When an O atom (bonded to 1 Ga and 3 Zn; to 1 Ga and 2 Zn without the defect; 3.49 Å from the defect) at interstitial H (charge -1; as a hydroxyl; nearest metals Zn at 2.4 Å, Zn at 2.5 Å, Zn at 2.5 Å, Zn at 2.6 Å and Ga at 2.8 Å) in amorphous Ga-Zn oxide (Ga:Zn = 1:5) is calculated with r2SCAN (remark: such values missed their lab check; a learned potential made the glass; metals trap two of the electrons, and in HSE06 such forms are almost never as stable as charge +1; includes a lasting rearrangement of the glass), the quadrupole coupling C_Q of ¹⁷O is -1.92 MHz and the field-gradient asymmetry η is 0.42.

We ran r2SCAN ΔSCF on r2SCAN+rVV10 geometries on an F atom (bonded to Ta; F-Ta 1.87 Å; one of 4 alike) of intact adsorbed TaF5 on α-cristobalite SiO2(101) with 4.9 single silanols per nm² (coverage 0.61 per nm²) (remark: not checked against measurements) and found that its core-level F 1s binding-energy shift (relative to F bonded to Ta in gaseous TaF5, a mean over 5 such atoms) is -1.50 eV, its initial-state part of the F 1s shift (relative to F bonded to Ta in gaseous TaF5, a mean over 5 such atoms) is -0.72 eV and its final-state (screening) part of the F 1s shift (relative to F bonded to Ta in gaseous TaF5, a mean over 5 such atoms) is -0.78 eV.

When manganese diffusion by exchange with a vacancy in V₂N (divanadium nitride) [P3̄1m, #162] (on the V sublattice, in a pair with one V vacancy) is calculated with r2SCAN (remark: not checked against measurements; activation energies built on it missed their lab check), the migration barrier (within the (001) plane) is 2.54 eV, the upper bound on the migration barrier (in all three dimensions) is 2.63 eV and the top of the highest hop in which the guest moves (above the lowest guest-vacancy pair) is 1.66 eV.

We ran optB88-vdW//rev-vdW-DF2 on an adlayer of CN on Al/Cu-terminated θ-CuAl₂(101) (1.41 nm² surface supercell) (remark: not checked against measurements) and found that its mean formation energy per adsorbate (0.7 per nm², against CH4(g), NH3(g) and H2(g)) is 2.24 eV.

When the argon interstitial (Arᵢ) in rhombohedral yttrium oxyfluoride is calculated with DD-RSH-CAM, the distance from the Ar atom to its nearest neighbour, O (charge +1) is 2.23 Å, the distance from the Ar atom to its nearest neighbour, F (charge 0) is 2.45 Å and the distance from the Ar atom to its nearest neighbour, F (charge -2) is 2.46 Å.

We ran r2SCAN on Ga on Ge's site next to In on Ge's site in diamond-cubic Ge [Fd-3m] (net spin 1 μB at charge -1 and 0 μB at charge -2) (remark: a lower electronic state was found; the pair isn't bound at some charges; such energies were too low in their lab check) and found that its vertical emission energy if radiative (electron capture at charge -1) is 0.06 eV and its vertical photoionization energy (hole release from charge -1) is 0.39 eV.

When NbI₅ + (CH₃)₂NNH₂ → Nb(CH₃N(CH₃)NH)I4 + HI (protonolysis, gas phase) is calculated with PBE0-D3(BJ)//ωB97X-D3(BJ) (remark: the same calculation in ωB97M-V missed its lab check on activation energies; part of the path wasn't followed, so the barrier may be higher), the activation enthalpy at 298 K (from separated reactants, singlet path) is -14.4 kJ/mol.

When a surface Pt atom (bonded to 9 Pt, and to O of the adsorbate; 0.1 Å above the adsorbate-free surface's top heavy atom; one of 3 alike) beside intact adsorbed RuO4 on bare Pt(111) (coverage 0.94 per nm²) is calculated with PBEsol ΔSCF on r2SCAN+rVV10 geometries (remark: its lab check passed, but had no case like this), the core-level Pt 4f7/2 binding energy (from the Fermi level, calibrated to one measured line) is 71.31 eV and the core-level Pt 4f7/2 binding-energy shift (relative to the substrate's own line) is 0.25 eV.

When Re on C's site in 4H-SiC [P63mc] (4H polytype, quasi-cubic (k) C site, charge +1, 2 unpaired electrons, Re relaxed off the site) is calculated with r2SCAN, the displacement of Re from the lattice site is 0.94 Å.

When an isolated slab with 6 metal-atom layers built from bulk P21/c ZrO₂ in the (1̄11) orientation (2 substitutional Sm (Zr site, central layers) and 1 V_O per 44 Å² supercell, clean slab) is calculated with LDA on r2SCAN+rVV10 geometries (remark: not checked against measurements), the solution energy (taking up bixbyite Sm2O3 and giving off monoclinic ZrO2) is 0.609 eV per Sm and the magnitude of the change on doping in the vacuum-level step is 0.47 eV.

We ran RPBE//rev-vdW-DF2 on the reaction NH3* → NH2* + H* on Rh(111) precovered with 3.0 PF3 per nm² (1.01 nm² cell) (remark: any barrier to entering the layer is left out) and found that its energy of the transition state relative to the gas-phase reactant is 0.88 eV.

We ran r2SCAN+rVV10 on rescaled PBEsol geometries on the open ledge along [112̄] on the (111) surface terminated by the N layer of TiN (titanium nitride) [Fm3̄m, #225] ((243) vicinal, unreconstructed one-layer step, 8.9 Å wide terraces, next-to-lowest PBEsol energy edge termination at midpoint chemical potentials, least-coordinated N having 2 neighbours, no excess of either element) (remark: this method missed its lab check; a single point with large forces left, so relaxing it would change the energy; may include a rearrangement that the flat terrace's cell can't make; the unreconstructed terrace may be unstable against steps) and found that its step formation energy per period is 1085 meV and its step formation energy per length is 209.2 meV/Å.

We ran LAK on r2SCAN geometries on a Ga atom (bonded to 4 O; 3.77 Å from the defect) at an O vacancy (charge 0; the missing O was bonded to 1 In, 2 Ga and 1 Zn; nearest metals Ga at 1.5 Å, Zn at 1.7 Å, Ga at 2.3 Å, In at 2.3 Å and Ga at 3.5 Å) in a-In–Ga–Zn–O with cation ratio In:Ga:Zn = 1:4:1 (remark: such values missed their lab check; a learned potential made the glass) and found that its quadrupole coupling C_Q of ⁷¹Ga is -15.7 MHz.

When scandium on the magnesium site paired with titanium on the magnesium site (Sc_Mg–Ti_Mg) in periclase (magnesium oxide) (charge 0, spin 3/2, about C2v symmetry, nucleus: O with 4 Mg at 2.01 to 2.14 Å, 1 Sc at 2.12 Å and 1 Ti at 2.17 Å, 2.17 Å from the atom with the most spin, mean of 2 alike) is calculated with HSE06, the isotropic ¹⁷O hyperfine coupling a is 1.86 MHz, the axial ¹⁷O hyperfine coupling b (A∥ = a + 2b) is 1.73 MHz, the quadrupole coupling eQVzz/h of ¹⁷O is 0.56 MHz, the field-gradient asymmetry η is 0.19, the net spin on the atom (in its Voronoi cell) is 0.087 electrons and the net s spin on the atom (in its PAW sphere) is -0.001 electrons.

When a 180°-twisted heterobilayer of MgBr₂ atop SnSe₂ with the stacking sequence AbC BaC (stacking listed bottom to top, anions in uppercase, layers strained to a common in-plane lattice constant) is calculated with HSE06 on r2SCAN+rVV10 geometries (remark: not checked against measurements), the calculated band gap is 1.47 eV.

We ran LC-ωPBE-D3(BJ)/SMD//B3LYP-D4 on the aqueous oxidation of the Si-Ge bond of Si(OH)-Ge at a corner of a ten-atom cage cut from silicon and capped with H, as on a (111) face, with Si elsewhere (a cluster model of SiGe) by HO2⁻ (3 further explicit waters, etchant at 1 mol/L, multistep oxidation) (remark: this method missed its lab check) and found that its Gibbs energy of the reactant complex relative to the separated reactants (25 °C) is -17.5 kJ/mol, its Gibbs energy of the first transition state relative to the separated reactants (Si-O forms, 25 °C) is 29.0 kJ/mol, its Gibbs energy of the intermediate relative to the separated reactants (adduct, 25 °C) is 16.1 kJ/mol, its Gibbs energy of the second transition state relative to the separated reactants (Ge-O forms, Si-Ge breaks and O-O breaks, 25 °C) is 47.1 kJ/mol and its Gibbs energy of the product complex relative to the separated reactants (25 °C) is -423.8 kJ/mol.